| formula | symmetry | system | functional | result |
|---|---|---|---|---|
| thallium vanadium selenide Tl3VSe4 | I-43m | temperature: 600, doping: 21 | r2SCAN meta-GGA | conductivity mass for n-type doping of 10²¹ cm⁻³ at 600 K 2.98 m0; electron complexity factor at 600 K and n = 10²¹ cm⁻³ 2.0; maximum n-type power factor along the best axis at 600 K (τ = 10 fs) 37.8 μW/(cm K²); hole conductivity effective mass at p = 10²¹ cm⁻³ and 600 K 1.68 m0; N_v*K* at 600 K for a hole density of 10²¹ cm⁻³ 4.0; best-axis power factor S²σ at optimal hole doping at 600 K for a relaxation time of 10 fs 58.1 μW/(cm K²) |
| thallium niobium selenide Tl3NbSe4 | I-43m | temperature: 600, doping: 21 | r2SCAN meta-GGA | conductivity mass for n-type doping of 10²¹ cm⁻³ at 600 K 1.79 m0; electron complexity factor at 600 K and n = 10²¹ cm⁻³ 2.4; maximum n-type power factor along the best axis at 600 K (τ = 10 fs) 38.2 μW/(cm K²); hole conductivity effective mass at p = 10²¹ cm⁻³ and 600 K 1.01 m0; N_v*K* at 600 K for a hole density of 10²¹ cm⁻³ 3.7; best-axis power factor S²σ at optimal hole doping at 600 K for a relaxation time of 10 fs 49.7 μW/(cm K²) |
| magnesium dioxide | Pnnm | temperature: 600, doping: 21 | r2SCAN meta-GGA | conductivity mass for n-type doping of 10²¹ cm⁻³ at 600 K 1.23 m0; electron complexity factor at 600 K and n = 10²¹ cm⁻³ 2.0; n-type PF_best/PF_worst at 600 K and the optimal doping for the best axis 1.9; N_v*K* at 600 K for a hole density of 10²¹ cm⁻³ 3.7; p-type PF_best/PF_worst at 600 K and the optimal doping for the best axis 12.7 |
| Fe3S4Se2 | P21/c | temperature: 600, doping: 21 | r2SCAN with spin-orbit coupling | conductivity mass for n-type doping of 10²¹ cm⁻³ at 600 K 2.18 m0; peak thermoelectric power factor (PF) for electrons at 600 K with a constant relaxation time of 10 fs 60.3 μW/(cm K²); maximum n-type power factor along the best axis at 600 K (τ = 10 fs) 70.8 μW/(cm K²); hole conductivity effective mass at p = 10²¹ cm⁻³ and 600 K 2.78 m0; power factor S²σ at optimal hole doping at 600 K for a relaxation time of 10 fs 33.1 μW/(cm K²); best-axis power factor S²σ at optimal hole doping at 600 K for a relaxation time of 10 fs 34.9 μW/(cm K²) |
| nickel hafnium sulfide NiHfS2 | P63mc | temperature: 600, doping: 21 | r2SCAN meta-GGA | conductivity mass for n-type doping of 10²¹ cm⁻³ at 600 K 1.25 m0; electron complexity factor at 600 K and n = 10²¹ cm⁻³ 5.1; maximum n-type power factor along the best axis at 600 K (τ = 10 fs) 71.8 μW/(cm K²); hole conductivity effective mass at p = 10²¹ cm⁻³ and 600 K 0.84 m0; N_v*K* at 600 K for a hole density of 10²¹ cm⁻³ 0.6; best-axis power factor S²σ at optimal hole doping at 600 K for a relaxation time of 10 fs 13.8 μW/(cm K²) |
| lithium thallium titanium selenide Li3TlTiSe4 | P-43m | temperature: 600, doping: 21 | r2SCAN meta-GGA | conductivity mass for n-type doping of 10²¹ cm⁻³ at 600 K 2.20 m0; electron complexity factor at 600 K and n = 10²¹ cm⁻³ 1.2; maximum n-type power factor along the best axis at 600 K (τ = 10 fs) 23.2 μW/(cm K²); hole conductivity effective mass at p = 10²¹ cm⁻³ and 600 K 3.20 m0; N_v*K* at 600 K for a hole density of 10²¹ cm⁻³ 1.5; best-axis power factor S²σ at optimal hole doping at 600 K for a relaxation time of 10 fs 29.2 μW/(cm K²) |
| titanium triselenide | Pmmn | temperature: 600, doping: 21 | r2SCAN meta-GGA | conductivity mass for n-type doping of 10²¹ cm⁻³ at 600 K 0.71 m0; electron complexity factor at 600 K and n = 10²¹ cm⁻³ 8.1; maximum n-type power factor along the best axis at 600 K (τ = 10 fs) 215.9 μW/(cm K²); hole conductivity effective mass at p = 10²¹ cm⁻³ and 600 K 0.98 m0; N_v*K* at 600 K for a hole density of 10²¹ cm⁻³ 1.6; best-axis power factor S²σ at optimal hole doping at 600 K for a relaxation time of 10 fs 48.5 μW/(cm K²) |
| sodium thorium phosphide Na2ThP2 | P-3m1 | temperature: 600, doping: 21 | r2SCAN meta-GGA | conductivity mass for n-type doping of 10²¹ cm⁻³ at 600 K 1.13 m0; electron complexity factor at 600 K and n = 10²¹ cm⁻³ 4.2; maximum n-type power factor along the best axis at 600 K (τ = 10 fs) 67.8 μW/(cm K²); hole conductivity effective mass at p = 10²¹ cm⁻³ and 600 K 1.57 m0; N_v*K* at 600 K for a hole density of 10²¹ cm⁻³ 5.1; best-axis power factor S²σ at optimal hole doping at 600 K for a relaxation time of 10 fs 84.9 μW/(cm K²) |